| Compound | Space group | Case | Method | Result |
|---|---|---|---|---|
| Na3SbO4 | P2/c | - | LAK | computed largest energy gap near the Fermi level 3.186 eV; computed energy separation between the highest filled and lowest empty states 3.186 eV |
| In5GaPSb4As | Cm | - | PBE | mixing enthalpy with respect to Cm In5GaPSb5 and Cm In5GaPAs5 5.334 meV/atom |
| tetragonal PbTiO3 | P4mm, #99 | neutral native Ti interstitial, supercell size: 30 atoms | r2SCAN | computed largest energy gap near the Fermi level 1.654 eV; computed energy separation between the highest filled and lowest empty states 0.272 eV |
| TiMoNH | R3m, #160 | - | PBE | a-axis lattice constant 2.956 angstrom; c lattice constant 14.87 angstrom; density ρ 7.033 g/cm3; mean nearest-neighbour (NN) spacing 2.092 angstrom; minimum interatomic distance 2.073 angstrom |